Calculated properties

We ran HISS on a complex of H at an interstitial site and As at a substitutional site in diamond (C) (net spin 1 μB at charge +1 and 0 μB at charge 0, in a metastable form at charge +1) (remark: the pair isn't bound at some charges; such barriers missed their lab check, and real ones can be far lower) and found that its non-radiative hole-capture barrier by Marcus theory, starting from charge state 0 is 1.67 eV.
When CO2 adsorbed on fluorinated rutile SnO2(110), with 4.7 terminal F and 4.7 bridging F per nm² (coverage 0.78 per nm², intact) is calculated with RPBE-D3//r2SCAN+rVV10 (remark: not checked against measurements; depends on the slab's thickness), the E$_{ad}$ (negative values indicate attraction to the surface) is -0.20 eV.
We ran PBEsol ΔSCF on r2SCAN+rVV10 geometries on an O atom (bonded to S; accepting an H bond from O) of intact adsorbed SO2 on amorphous HfO$_{2}$ surface with OH at an areal density of 6.7 nm⁻² (coverage 0.84 per nm²) (remark: its lab check passed, but had no case like this; one small patch, and a learned potential made the glass) and found that its E$_{B}$(O 1s) (adsorbate-free surface E$_{vac}$ = 0, calibrated to one experimental line) is 535.72 eV and its O 1s binding energy shift relative to the substrate peak is 1.20 eV.
When one impact of a neutral 15 eV Ar atom on bare MgO(100) surface (incident along the normal, aimed at a point 0.1 Å from the highest Mg atom, on a line that passes 0.10 Å from Mg at the top and 0.09 Å from O 2.1 Å below the top, slab at 0 K, depths below the host's highest atom, negative above it) is calculated with r2SCAN molecular dynamics (remark: the total energy wasn't well conserved; one trajectory, not a mean), the kinetic energy of the impinging particle at a simulation time of 97 fs is 2.97 eV, the kinetic energy of the impinging particle at a simulation time of 115 fs is 3.41 eV, the kinetic energy of the impinging particle at a simulation time of 130 fs is 3.41 eV and the kinetic energy of the impinging particle at a simulation time of 145 fs is 3.36 eV.
When initially clean ZrN(100) after adsorption of 14.3 Br atoms per nm² (0.84 nm² cell) is calculated with r2SCAN+rVV10 (remark: a rebuilt layer, which a real surface needn't reach; its electronic state is in doubt), the ⟨q$_{Bader}$⟩, added Br, CN_Zr = 2 is -0.62 e and the mean bonded Br-Zr interatomic distance, added Br attached to 2 Zr is 2.763 Å.
When the reaction AlCl3(g) → AlCl2* + Cl* (dissociative adsorption; AlCl2 goes to the N atom and Cl to the In atom) at two top atoms that face each other across a trough (bare In and bare N) on clean InN(10-10) (1.61 nm² cell) is calculated with HSE06-D3(BJ)//r2SCAN+rVV10 (remark: not checked against measurements), the adsorption energy prior to reaction, negative for binding is -4.07 eV and the E$_{rxn}$ (product vs. separated reactants) is -4.15 eV.
We ran PBE0-D3(BJ)//ωB97X-D3(BJ) on the gas-phase ligand-exchange reaction SnH$_{3}$(CH$_{3}$) + SiH$_{4}$ → SnH$_{4}$ + SiH$_{3}$CH$_{3}$ (remark: not checked against measurements) and found that its ΔH of reaction at 298 K is -20.0 kJ mol⁻¹.
We ran r²SCAN on B diffusion along the Σ17 (530)[001] symmetric tilt grain boundary in bcc Mo (remark: this method missed its lab check) and found that its E$_{a}$ along [001], with any defect formation energy included is 2.58 eV, its E$_{a}$ along [3$\bar{5}$0], with any defect formation energy included is 2.70 eV, its activation energy in the easiest direction minus the bulk value is 1.29 eV and its activation energy in the easiest direction minus the bulk value, plus the segregation energy is -1.94 eV.
We ran r²SCAN on interstitial H near the interface of SiO2 on 4H-SiC(11-20) (1.8 Å into the amorphous SiO2 from interface 1, bonded to 1 O at charge +1, bonded to 1 O at charge -1) (remark: one site in one model; its rebonding leaves an atom further out short of a bond; the defect moves or rebonds away from this site; the H stays a proton, with its electrons on the stack's own atoms; its depth differs with its charge; the same calculation in HSE06 missed its lab check) and found that its thermodynamic charge-state transition energy (+1/-1) measured from the valence band top of 4H-SiC is 1.39 eV.
We ran HSE on a Ta substitutional on Si in 4H-SiC (4H polytype, charge -1, spin 1, on the quasi-cubic site of Si, about C3v symmetry, nucleus: Si with 4 C at 1.86 to 1.91 Å, 3.31 Å from the atom with the most spin, mean of 3 alike) (remark: the isotropic part lacks core polarization) and found that its ²⁹Si isotropic hyperfine coupling constant is -24.5 MHz and its ²⁹Si dipolar hyperfine coupling T (A∥ = a$_{iso}$ + 2T) is -0.74 MHz.
When N on O's site next to interstitial H in bixbyite In2O3 (Ia-3) (net spin 1 μB at charge +1 and 0 μB at charge 0, in a metastable form at charge 0) is calculated with HSE (remark: one charge is never the lowest (negative U); the host also self-traps holes; such values missed their lab check), the emission linewidth at 0 K for hole capture by the 0 charge state is 0.42 eV.
We ran r2SCAN+rVV10 on the reaction NH2* + N2H4 → NHNH2* + NH3 (surface group's replacement) on amorphous Si2N2O with 1.7 NH2, 3.4 OH and 3.4 NH per nm² (1.18 nm² cell) (remark: its edge-sharing tetrahedra may be unusually reactive; one patch of a glass that a learned potential made) and found that its equilibrium length of the product's newly created Si-N bond is 1.72 Å.
We ran HSE on a Si dangling bond (backed by two Si and one O) with added SH near the interface of HfO2/SiO2 on Si(001) (0.5 Å into the Si from interface 4, the lower (001) face of Si against SiO2) (remark: one site in one model; its depth differs with its charge) and found that its spin-only total magnetic moment of the supercell, charge state 0 is 0.00 μ_B.
When the reaction Ir(MeCp)(chd)* → Ir(MeCp)* + chd* on Ir(111) precovered with 5.6 CO per nm² (1.61 nm² cell, chd: 1,3-cyclohexadiene) is calculated with harmonic transition-state theory on r2SCAN+rVV10//rev-vdW-DF2 (remark: the same calculation in rev-vdW-DF2 missed its lab check on clean surfaces' barriers; includes a transfer of charge that depends on the cell, and is probably overstated; DFT didn't follow the whole path; may be too fast, as any rise to the separated fragments isn't counted), the log10 of the forward rate constant in s⁻¹ at 200 °C is 5.6, the log10 of the forward rate constant in s⁻¹ at 300 °C is 6.7 and the log10 of the forward rate constant in s⁻¹ at 400 °C is 7.5.
When the ligand transfer Cl* + Hacac → acac* + HCl, which hands acac to a top Pd atom (originally bonded to 4 Cl) on (110) surface of α-PdCl$_{2}$ (1.55 nm² cell) is calculated with r2SCAN+rVV10 (remark: the product has a lower form), the d_O-Pd (new bond, product) is 2.08 Å.
We ran GGA-PBEsol on vanadium at an interstitial site in zircon-type HfSiO$_{4}$ (in the lowest form on its migration path) (remark: the supercell may bias an open shell's anisotropy; not checked against measurements) and found that its minimum principal component of the elastic dipole tensor, charge state +2, Fermi level at the valence band maximum (positive for expansion) is 8.2 eV, its middle of the three eigenvalues of the elastic dipole P, charge state q = +2, Fermi level pinned at the VBM, P > 0 for expansion is 9.8 eV and its P$_{max}$(q = +2, E$_{F}$ = E$_{VBM}$), largest eigenvalue of the elastic dipole tensor (positive = expansion) is 19.3 eV.
We ran r2SCAN+rVV10//rev-vdW-DF2 on CH$_{2}$CN* dissociating to CHCN* + H* on Al/Cu-terminated η2-CuAl(001) (b < c < a) (remark: the same calculation in rev-vdW-DF2 missed its lab check) and found that its E$_{TS}$ − E$_{IS}$, with the adsorbed reactant as initial state is 1.38 eV.
We ran transition-state theory on RPBE//r2SCAN+rVV10 on the reaction H(g) + F* → HF(g) (abstraction by a radical) at a surface Si atom on F-passivated Si(111) (1.15 nm² cell) (remark: r2SCAN+rVV10 missed its lab check on barriers) and found that its log10 r (r in s⁻¹ per free site), from the gas phase at 1 Torr and 400 °C is 1.3, its log10 r (r in s⁻¹ per free site), from the gas phase at 1 Torr and 600 °C is 2.7, its log10 r (r in s⁻¹ per free site), from the gas phase at 1 Torr and 800 °C is 3.6 and its log10 r (r in s⁻¹ per free site), from the gas phase at 1 Torr and 1000 °C is 4.2.
When Mn at an interstitial site in orthorhombic Ta$_{2}$Bi$_{2}$SrO$_{9}$ (Cmc2$_{1}$) (in the growth that favours it most, with chemical potentials relative to the elements of -2.02 eV for Mn) is calculated with r2SCAN with HSE06 band edges (remark: a lower state may be missing; not checked against measurements), the E$_{f}$(q = +6, E$_{F}$ = E$_{VBM}$) is -9.37 eV, the E$_{f}$(q = +5, E$_{F}$ = E$_{VBM}$) is -8.66 eV, the E$_{f}$(q = +4, E$_{F}$ = E$_{VBM}$) is -7.69 eV, the E$_{f}$(q = +3, E$_{F}$ = E$_{VBM}$) is -5.97 eV, the E$_{f}$(q = +2, E$_{F}$ = E$_{VBM}$) is -3.32 eV and the E$_{f}$(q = +1, E$_{F}$ = E$_{VBM}$) is 0.05 eV.
When an O atom (of a hydroxyl; neighbours Zn at 1.94 Å (which has 4 O), Zn at 1.99 Å (5 O), Zn at 2.07 Å (5 O); H at 0.991 Å; 0.99 Å from the defect) at interstitial H (charge +1; as a hydroxyl; nearest metals Zn at 2.3 Å, Zn at 2.4 Å, Zn at 2.5 Å, Ga at 2.8 Å and Zn at 2.8 Å) in amorphous 1:3:6 indium-gallium-zinc oxide (1 eV broadening, energy scale calibrated to ZnO's measured peak) is calculated with r2SCAN with half a core hole (remark: not checked against measurements; a learned potential made the glass), the absolute height of the 1st of 4 peaks in the oxygen K-edge absorption spectrum is 1.13 Mb, the O K-edge absorption cross section at the 2nd of 4 peaks is 1.26 Mb, the O K-edge absorption cross section at the 3rd of 4 peaks is 1.00 Mb and the maximum cross-section of the 4th of 4 peaks in the O K-edge absorption spectrum is 0.53 Mb.
We ran r2SCAN+rVV10 on one H2 molecule in amorphous Y2O3 (at one cell's bottleneck, in a ring of 3 Y and 3 O atoms, centred 1.68 Å from the nearest atom of the undisturbed glass, closest contact H to O 1.62 Å) (remark: not checked against measurements; a learned potential made the glass; bonds of the glass change; for the intact gas, which may also react with the glass; counted from a lower form of the glass; a lower path may be missing) and found that its permeation energy barrier ΔE$_{perm}$ (top of the easiest pathway through the glass, with the free gas as zero) is 1.85 eV, its diffusion barrier (highest point on the lowest-barrier path through the glass, relative to the lowest-energy site) is 1.84 eV and its permeation-barrier zero-point correction ΔE$_{ZPE}$ is 0.21 eV.
When an N atom (in H3N2; bonded to H and N, and to Pd of the surface) of the adsorbed product of the step N2H4 → NHNH2* + H* (N2H4 dissociates at a bond to H) on clean (111) surface of palladium (coverage 0.95 per nm²) is calculated with PBEsol ΔSCF on r2SCAN+rVV10 geometries (remark: the product may have lower forms), the E$_{B}$(N 1s) (E$_{F}$ = 0, calibrated to one experimental line) is 398.17 eV.
We ran r2SCAN+rVV10 on the reaction Br(g) → Br(surface) on initially bare Rh(111), after adsorbing 4.0 Br per nm² (0.75 nm² cell) (remark: this method missed its lab check; r2SCAN+rVV10's magnetism here may be an artefact) and found that its integral reaction energy at this coverage, averaged from zero coverage is -3.57 eV.
When gaseous Cu(dmap) (name: (1-dimethylamino-2-propoxo)copper) is calculated with binary-encounter-Bethe (BEB) theory on G0W0 levels//ωB97X-D3(BJ) (remark: not checked against measurements), the peak electron-impact TICS is 23.0 Å² and the incident electron energy at maximum ionization cross section is 86 eV.